| compound | space group | case | theory | remark | result |
|---|---|---|---|---|---|
| calcite-type AlBO<sub>3</sub> | - | - | GGA-PBEsol | - | median of the optical transition energies 13.20 eV |
| La2S2Te | I4/mmm | - | GGA-PBEsol | - | median of the optical transition energies 3.824 eV |
| PbSnMgTe<sub>3</sub> | C2/m | ordered C2 structure with 57% unlike-atom pairs | HSE | doubtful: a label or description may not fit the structure that was computed | median of the optical transition energies 2.858 eV; ΔE vs. Imm2 order -5.575 meV per atom |
| InAl<sub>2</sub>As<sub>3</sub> | Cm | Imm2 site ordering | r²SCAN | - | median of the optical transition energies 4.528 eV; ΔE vs. Cc order 1.299 meV per atom |
| PbS | I4/mmm | - | r²SCAN | - | median of the optical transition energies 3.347 eV |
| PbTiO<sub>3</sub> | R3m | keeping the PbHfO<sub>3</sub> lattice | r²SCAN | - | median of the optical transition energies 6.225 eV |
| BaCaAl<sub>4</sub>O<sub>8</sub> | Pm | - | GGA-PBEsol | - | median of the optical transition energies 11.04 eV |
| Ca<sub>2</sub>BiSbO<sub>6</sub> | R-3 | - | GGA-PBEsol | - | median of the optical transition energies 6.506 eV |
| Ca<sub>2</sub>AuO<sub>2</sub>I | R-3m | biaxially strained by +1.5% in the (10-10) plane | TASK | - | median of the optical transition energies 8.439 eV |
| HgZn<sub>5</sub>S<sub>5</sub>Se | P3m1 | [0001] axis strained uniaxially by -2.4% | TASK | - | median of the optical transition energies 7.521 eV |
| SnGaSiN<sub>3</sub> | Cc | - | r²SCAN | - | median of the optical transition energies 5.910 eV |
| Sr<sub>2</sub>ZnPSb | Cmc2<sub>1</sub> | pressure: 4 GPa | r²SCAN | - | median of the optical transition energies 3.459 eV |
| β-SnS | - | [010] axis strained uniaxially by +1.6% | TASK | - | median of the optical transition energies 3.800 eV |
| LiNbCoAl | F-43m | [110] axis strained uniaxially by -2.4% | r²SCAN | - | median of the optical transition energies 2.349 eV; E<sub>strain</sub> 6.029 meV per atom; uniaxial stress (tension positive) -6.443 GPa |
| stannite-type Cu<sub>2</sub>HgSnSe<sub>4</sub> | - | - | MVS | - | median of the optical transition energies 3.725 eV |
| ordered Sn<sub>0.75</sub>Ge<sub>0.25</sub>Te | P2/c | - | r²SCAN | - | median of the optical transition energies 1.544 eV |